Calculated properties

Formula; Symmetry; Case; Method; Remark; ω_max(Γ) [cm-1]
yttrium disilicide (YSi2); I41/amd; with the lattice vectors of USi2; PET-OMat-S (machine-learned potential); without LO-TO splitting; 470
Hf2RhCu3; P4mm; -; PET-MAD-S 1.6 (machine-learned potential); without LO-TO splitting; 197
strontium gold phosphide (SrAuP); I-4m2; -; r2SCAN; without LO-TO splitting; 300
potassium iridium sulfide (KIrS2); R-3m; -; LDA; without LO-TO splitting; 351